DFT results

Q: What does DFT-r2SCAN give for zinc-blende BeSe [F-43m] (+1.5% shear strain between [001] and [110])?
A: The strain energy is 0.849 meV atom⁻¹ and the shear stress component is 1.049 GPa.

Q: What does MACE-MPA-0+D3(BJ) (machine-learned potential) give for Ga<sub>3</sub>PAs<sub>2</sub> [P3m1, trigonal] (+1% uniaxial strain along [0001])?
A: The strain energy is 0.862 meV atom⁻¹ and the stress along the uniaxial loading direction (positive for tension) is 1.259 GPa.

Q: What does PET-OMat-S (machine-learned potential) give for KAg3ZrSe4 [P-43m] (+0.8% uniaxial strain along [110])?
A: The strain energy is 0.092 meV atom⁻¹ and the stress along the uniaxial loading direction (positive for tension) is 0.090 GPa.

Q: What does DFT-PBEsol give for baddeleyite (ZrO<sub>2</sub>) (-1.2% uniaxial strain along [010])?
A: The strain energy is 1.202 meV atom⁻¹ and the stress along the uniaxial loading direction (positive for tension) is -2.670 GPa.

Q: What does DD-RSH-CAM+SOC give for RbAg<sub>2</sub>AuS<sub>2</sub> [C2/m, monoclinic] (+0.8% biaxial strain in the (010) plane)?
A: The calculated lowest direct bandgap is 3.675 eV.

Task: estimate the DFT-HSE06 result for TiRuNiAl [F-43m].
Answer: average DOS within approximately ±0.2 eV of the Fermi level 0.590 states/eV per atom, mean carrier speed at the Fermi energy 4.191 10⁵ m/s, C<sub>11</sub> 173.1 GPa, C<sub>12</sub> 223.0 GPa and C<sub>44</sub> 119.0 GPa

Q: What does GFN1-xTB (tight binding) give for Al<sub>6</sub>P<sub>5</sub>As [P3m1, trigonal]?
A: The C<sub>44</sub> is 31.48 GPa, the Poisson's ratio (Hill) is 0.278, the Vickers hardness (empirical model) is 5.442 GPa, the longitudinal sound speed in the polycrystalline material is 6.812 km s⁻¹, the speed of sound (shear waves, polycrystal) is 3.779 km s⁻¹ and the Debye temperature (elastic) is 450.9 K.

Q: What does DFT-PBEsol give for MgTl2Cl4 [C2/m]?
A: The electron effective mass m* is 0.80 m₀.

Q: What does DFT-HSE06 give for Sn<sub>7</sub>Si [R3m, rhombohedral] (-0.75% biaxial strain in the (11-20) plane)?
A: The average DOS within approximately ±0.2 eV of the Fermi level is 0.033 states/eV per atom, the strain energy is 1.164 meV atom⁻¹ and the mean in-plane stress (negative in compression) is -0.760 GPa.

Task: estimate the DFT-r2SCAN result for KSrP [F-43m, cubic].
Answer: E<sub>form</sub> -0.8 eV atom⁻¹

Q: What does r2SCAN+SOC give for CaPtIn<sub>5</sub> [P4/mmm, tetragonal]?
A: The average DOS within approximately ±0.2 eV of the Fermi level is 0.324 states/eV per atom.

Task: estimate the DFT-HSE06 result for MgCdZn<sub>5</sub>Te<sub>7</sub> [R3m, rhombohedral] (remark: without LO-TO splitting).
Answer: maximum zone-center phonon frequency (no LO-TO splitting) 286 cm⁻¹